First-principles data

## CaMgZnSi2 (I-4m2, No. 119)
r2SCAN meta-GGA results
elastic constant C33: 139.0 GPa
elastic constant C44: 38.81 GPa
Poisson's ratio (Hill average): 0.255
longitudinal speed of sound in a polycrystal: 6.069 km/s
transverse speed of sound in a polycrystal: 3.481 km/s
elastic Debye temperature: 427.8 K

## TaPd5Si (P4/mmm, No. 123)
DFT (PBEsol) results
elastic constant C33: 300.7 GPa
elastic constant C44: 63.83 GPa
Poisson's ratio (Hill average): 0.370
longitudinal speed of sound in a polycrystal: 4.979 km/s
transverse speed of sound in a polycrystal: 2.261 km/s
elastic Debye temperature: 307.8 K

## Ba4Pd4Li3AgZn4 (R3m)
r2SCAN meta-GGA results
elastic constant C33: 54.70 GPa
elastic constant C44: 10.61 GPa
Poisson's ratio (Hill average): 0.336
longitudinal speed of sound in a polycrystal: 3.261 km/s
transverse speed of sound in a polycrystal: 1.619 km/s
elastic Debye temperature: 186.1 K

## BiGaSO6 (P312, No. 149)
DFT (PBEsol) results
elastic constant C33: 221.0 GPa
elastic constant C44: 77.44 GPa
Poisson's ratio (Hill average): 0.310
longitudinal speed of sound in a polycrystal: 6.258 km/s
transverse speed of sound in a polycrystal: 3.284 km/s
elastic Debye temperature: 487.7 K

## BaB2GeO6 (R-3, No. 148)
r2SCAN meta-GGA results
elastic constant C33: 117.2 GPa
elastic constant C44: 36.35 GPa
Poisson's ratio (Hill average): 0.310
longitudinal speed of sound in a polycrystal: 6.471 km/s
transverse speed of sound in a polycrystal: 3.395 km/s
elastic Debye temperature: 497.3 K

## MnFe2In (P4/mmm, No. 123)
r2SCAN meta-GGA results
elastic constant C33: 164.5 GPa
elastic constant C44: 66.17 GPa
largest spin moment on one atom: 3.574 μB
orbital moment of the most magnetic element: 0.005 μB

## Rh3CuAl2 (P3m1)
r2SCAN meta-GGA results
elastic constant C33: 372.4 GPa
elastic constant C44: 64.68 GPa
Poisson's ratio (Hill average): 0.302
longitudinal speed of sound in a polycrystal: 5.916 km/s
transverse speed of sound in a polycrystal: 3.152 km/s
elastic Debye temperature: 439.8 K

## Ag8Ge (I4/mmm, No. 139), using the Pd8Ge cell parameters
DFT (PBEsol) results
elastic constant C33: 275.5 GPa
elastic constant C44: 84.64 GPa
Poisson's ratio (Hill average): 0.397
longitudinal speed of sound in a polycrystal: 5.094 km/s
transverse speed of sound in a polycrystal: 2.106 km/s
elastic Debye temperature: 291.1 K

## Ta6Pd7 (R-3m)
r2SCAN meta-GGA results
elastic constant C33: 378.2 GPa
elastic constant C44: 46.16 GPa
Poisson's ratio (Hill average): 0.346
longitudinal speed of sound in a polycrystal: 4.740 km/s
transverse speed of sound in a polycrystal: 2.298 km/s
elastic Debye temperature: 303.6 K

## delafossite CuScO2 (R-3m)
DFT (PBEsol) results
elastic constant C33: 392.2 GPa
elastic constant C44: 18.58 GPa
Poisson's ratio (Hill average): 0.359
longitudinal speed of sound in a polycrystal: 6.729 km/s
transverse speed of sound in a polycrystal: 3.152 km/s
elastic Debye temperature: 453.9 K

## ScInSe3 (R3m, No. 160), using the YInSe3 cell parameters
rev-vdW-DF2 results
elastic constant C33: 22.42 GPa
elastic constant C44: 10.01 GPa
Poisson's ratio (Hill average): 0.202

## Ta3W2 (I4/mmm, No. 139)
HSE06 hybrid DFT results
elastic constant C33: 340.1 GPa
elastic constant C44: 38.65 GPa
Poisson's ratio (Hill average): 0.408
longitudinal speed of sound in a polycrystal: 4.151 km/s
transverse speed of sound in a polycrystal: 1.633 km/s
elastic Debye temperature: 214.0 K
experiment: Ta0.60W0.40 (alloy, A2 (bcc), Im-3m): Debye temperature 291 K (calorimetric, low-temperature limit)